First-principles data

At the binary-encounter-Bethe (BEB) theory on Hartree-Fock orbitals with an ωB97M-V threshold level, gaseous Pd(PF3)3 (name: tris(trifluorophosphine)palladium) (remark: not checked against measurements; Hartree-Fock's electronic state may differ from DFT's) shows a maximum of the total ionization cross section σ_ion(E) for electron collisions of 19.6 Å² and a peak position of the electron-impact ionization cross section of 110 eV.
At the binary-encounter-Bethe (BEB) theory on Hartree-Fock orbitals with an ωB97M-V threshold level, gaseous TeBr3 (name: tellurium tribromide) (remark: not checked against measurements) shows a maximum of the total ionization cross section σ_ion(E) for electron collisions of 16.3 Å² and a peak position of the electron-impact ionization cross section of 60 eV.
According to binary-encounter-Bethe (BEB) theory on Hartree-Fock orbitals with an ωB97M-V threshold, gaseous GaFCl (name: chlorofluorogallium) has a maximum of the total ionization cross section σ_ion(E) for electron collisions of 6.65 Å².
At the binary-encounter-Bethe (BEB) theory on Hartree-Fock orbitals with an ωB97M-V threshold level, gaseous TeHPh (name: hydrido(phenyl)tellurium) (remark: not checked against measurements) shows a maximum of the total ionization cross section σ_ion(E) for electron collisions of 18.0 Å² and a peak position of the electron-impact ionization cross section of 66 eV.
According to binary-encounter-Bethe (BEB) theory on Hartree-Fock orbitals with an ωB97M-V threshold, gaseous Ru(CO)3(PF3) (name: tricarbonyl(trifluorophosphine)ruthenium) (remark: not checked against measurements; Hartree-Fock's electronic state may differ from DFT's) has a maximum of the total ionization cross section σ_ion(E) for electron collisions of 17.3 Å² and a peak position of the electron-impact ionization cross section of 100 eV.
At the binary-encounter-Bethe (BEB) theory on Hartree-Fock orbitals with an ωB97M-V threshold level, gaseous SiMe3(Me-amd) (name: (N,N'-dimethylacetamidinato)trimethylsilane) (remark: not checked against measurements) shows a maximum of the total ionization cross section σ_ion(E) for electron collisions of 26.0 Å² and a peak position of the electron-impact ionization cross section of 74 eV.
At the binary-encounter-Bethe (BEB) theory on Hartree-Fock orbitals with an ωB97M-V threshold level, gaseous Sb(vinyl)2 (name: divinylantimony) (remark: not checked against measurements) shows a maximum of the total ionization cross section σ_ion(E) for electron collisions of 14.4 Å² and a peak position of the electron-impact ionization cross section of 64 eV.
According to binary-encounter-Bethe (BEB) theory on Hartree-Fock orbitals with an ωB97M-V threshold, gaseous CNMe (name: methyl isocyanide) has a maximum of the total ionization cross section σ_ion(E) for electron collisions of 5.96 Å².
At the binary-encounter-Bethe (BEB) theory on Hartree-Fock orbitals with an ωB97M-V threshold level, gaseous MoF2Cl2 (name: dichlorodifluoromolybdenum) (remark: not checked against measurements; Hartree-Fock's electronic state may differ from DFT's) shows a maximum of the total ionization cross section σ_ion(E) for electron collisions of 11.3 Å² and a peak position of the electron-impact ionization cross section of 87 eV.
According to binary-encounter-Bethe (BEB) theory on Hartree-Fock orbitals with an ωB97M-V threshold, gaseous HfOCl2 (name: dichlorooxohafnium) (remark: not checked against measurements; Hartree-Fock's electronic state may differ from DFT's) has a maximum of the total ionization cross section σ_ion(E) for electron collisions of 11.1 Å² and a peak position of the electron-impact ionization cross section of 77 eV.
According to binary-encounter-Bethe (BEB) theory on Hartree-Fock orbitals with an ωB97M-V threshold, gaseous Ni(NMe2) (name: (dimethylamido)nickel) (remark: not checked against measurements; its ionization threshold is unsure; Hartree-Fock's electronic state may differ from DFT's) has a maximum of the total ionization cross section σ_ion(E) for electron collisions of 11.1 Å² and a peak position of the electron-impact ionization cross section of 75 eV.
According to binary-encounter-Bethe (BEB) theory on Hartree-Fock orbitals with an ωB97M-V threshold, gaseous IF3 (name: iodine trifluoride) (remark: not checked against measurements) has a maximum of the total ionization cross section σ_ion(E) for electron collisions of 6.58 Å² and a peak position of the electron-impact ionization cross section of 104 eV.
According to binary-encounter-Bethe (BEB) theory on Hartree-Fock orbitals with an ωB97M-V threshold, gaseous MoI5 (name: molybdenum pentaiodide) (remark: not checked against measurements; Hartree-Fock's electronic state may differ from DFT's) has a maximum of the total ionization cross section σ_ion(E) for electron collisions of 29.5 Å² and a peak position of the electron-impact ionization cross section of 56 eV.
According to binary-encounter-Bethe (BEB) theory on Hartree-Fock orbitals with an ωB97M-V threshold, gaseous GeEt3 (name: triethylgermanium) (remark: not checked against measurements) has a maximum of the total ionization cross section σ_ion(E) for electron collisions of 20.5 Å² and a peak position of the electron-impact ionization cross section of 70 eV.
At the binary-encounter-Bethe (BEB) theory on Hartree-Fock orbitals with an ωB97M-V threshold level, gaseous PCl3 (name: phosphorus trichloride) (remark: not checked against measurements) shows a maximum of the total ionization cross section σ_ion(E) for electron collisions of 12.0 Å² and a peak position of the electron-impact ionization cross section of 70 eV.
At the binary-encounter-Bethe (BEB) theory on Hartree-Fock orbitals with an ωB97M-V threshold level, gaseous Te(SiMe3)Cl (name: chloro(trimethylsilyl)tellurium) (remark: not checked against measurements) shows a maximum of the total ionization cross section σ_ion(E) for electron collisions of 20.1 Å² and a peak position of the electron-impact ionization cross section of 65 eV.